InP(110)/Ba2HfS4(001) interface
functional: r2SCAN+rVV10 with HSE06 band edges
valence band offset E_v(film) − E_v(substrate): 0.807 eV
conduction band offset E_c(film) − E_c(substrate): 0.566 eV